Within r²SCAN, rhombohedral LN (R3c) (initially R3c) is found to have a total energy with respect to the R-3c structure of -32.46 meV atom⁻¹.